First-principles data

harmonic transition-state theory on rev-vdW-DF2 predicts that the elementary step *Ni(tmeda)Cl$_{2}$ + *AlH$_{3}$ → *Ni(tmeda)Cl + *AlH$_{3}$Cl on NiAl(110) (Al/Ni-terminated) (tmeda: tetramethylethylenediamine) (remark: this method missed its lab check on barriers; the saddle has no imaginary mode on a rigid slab; further bonds break past the saddle) has a log10 k$_{fwd}$ (s⁻¹ per site, unit coverages) at 200 °C of 12.7, a log10 k$_{fwd}$ (s⁻¹ per site, unit coverages) at 300 °C of 12.8, a log10 k$_{fwd}$ (s⁻¹ per site, unit coverages) at 400 °C of 12.8 and a log10 k$_{b}$ (s⁻¹ per site, unit coverages) at 300 °C of -0.3.